Computed values

Compound	Case	Functional	Remark	Segregation energy from the same sort of site in bulk CuAl2 (negative if bound) (most stable site) [eV]
Mg substituting for Cu at the (211) twin boundary in θ-CuAl2	1.36 solute atoms per nm²	GGA-PBEsol	not checked against measurements; may include another fault beside the boundary; a lower, rearranged form isn't counted	-0.66